Computed values

a shorted capacitor of tetragonal (P4mm) PbTiO3 (001) between Cr(001) electrodes, 16 cation planes thick, ending in TiO2 below and PbO above, bcc Cr strained to fit the film, abrupt single-domain model, polarized away from the top interface by PBEsol on r²SCAN+rVV10 geometries (remark: not checked against measurements; sensitive to the k-mesh; carriers spilled into the film in r2SCAN+rVV10, so barriers and fields reflect a pinned band edge, not the interface) => out-of-plane electric field in the film (negative when opposite to the polarization) -0.3 MV/cm
a shorted capacitor of tetragonal (P4mm) PbTiO3 (001) between O-ended IrO2(110) electrodes, 11 cation planes thick, ending in TiO2, rutile IrO2 strained to fit the film, abrupt single-domain model by RPBE on r²SCAN+rVV10 geometries (remark: not checked against measurements; an electrode reconstructed; a band edge is near the Fermi level in r2SCAN+rVV10, so carriers may spill into the film) => out-of-plane electric field in the film (negative when opposite to the polarization) -2.2 MV/cm